DFT results

short-circuited V/BaTiO₃/V heterostructure (tetragonal P4mm film, all layers (001)-oriented), 17 cation planes thick, ending in BaO, bcc V strained to fit the film, started as one domain, polarity named as it started by r²SCAN+rVV10 (remark: not checked against measurements; the electrode is strained by up to 5.9%; the film split into two opposed domains, so its polarization and field are only means; carriers spilled into the film in r2SCAN+rVV10, so barriers and fields reflect a pinned band edge, not the interface; rough, as the potential in the film isn't linear) => electric displacement field (D) at the film midplane 5.6 μC cm⁻²